DFT results

## alpha-AlF₃ (space group R3̄c, rhombohedral), interstitial argon
DFT-HSE06 results
distance from the Ar atom to its nearest neighbour, F (charge +1): 2.06 Å
distance from the Ar atom to its nearest neighbour, F (charge 0): 2.39 Å